r²SCAN with half a core hole gives an O atom (neighbours Zn at 1.90 Å (which has 5 O), In at 2.01 Å (4 O), In at 2.03 Å (5 O)) in amorphous InGaZnO4 of low density (4.75 g/cm³) (defect-free, quenched sample 2, 1 eV broadening, energy scale calibrated to ZnO's measured peak) (remark: not checked against measurements; a learned potential made the glass) an O K-edge absorption cross section at the 1st of 3 peaks of 1.01 Mb, an O K-edge XAS intensity at the top of peak 2 of 3 (as a cross section) of 0.87 Mb and a σ$_{abs}$ at the 3rd of 3 O K-edge peaks of 0.95 Mb.